Simulation summary

the aqueous cleavage of the Si-P bond of SiH2(OH)-PH2 (a cluster model of phosphorus-doped silicon) by F⁻ (3 further explicit waters, etchant at 1 mol/L, associative path) was studied in ωB97M-V/SMD//B3LYP-D4 (remark: this method missed its lab check), where its reactant-complex free energy at 25 °C, referenced to the free reactants equals 22.5 kJ/mol, its activation free energy from the separated reactants to the first transition state (Si–F bond formation) at 25 °C equals 39.9 kJ/mol, its Gibbs free energy of the first intermediate (adduct) relative to the separated reactants at 25 °C equals 28.1 kJ/mol, its ΔG of TS2 vs. separated reactants (Si–P cleavage, 25 °C) equals 41.4 kJ/mol, its Gibbs energy of the 2nd intermediate with respect to the infinitely separated reactants at 25 °C (bond ruptured, new group attached to the centre) equals 29.2 kJ/mol and its ΔG(TS3, H transfer) vs. separated reactants at 25 °C equals 31.6 kJ/mol.
Ge-H oxidation of Ge(GeH3)2F-H (Ge cluster model) by H2O2(aq) (3 extra explicit H2O, [etchant] = 1 M, multistep oxidation pathway) was studied in r2SCAN-D4/SMD//B3LYP-D4 (remark: this method missed its lab check), where its reactant-complex free energy at 25 °C, referenced to the free reactants equals 22.4 kJ/mol, its ΔG(separated reactants → intermediate adduct) at 25 °C equals 54.1 kJ/mol, its Gibbs free energy of TS2 (H–O bond formation, Ge–H and O–O bond cleavage) relative to the separated reactants at 25 °C equals 103.5 kJ/mol and its ΔGPC relative to isolated reactants (T = 25 °C) equals -362.4 kJ/mol.